Q: What does DD-PBE0 on HSE06 geometries give for Os incorporated on the Zr sublattice in monoclinic O$_2$Zr (charge -1, spin 1/2, about C1 symmetry, nucleus: Zr with 7 O at 2.04 to 2.29 Å, 3.34 Å from the atom with the most spin)?
A: The Voronoi spin population of the atom is 0.001 electrons.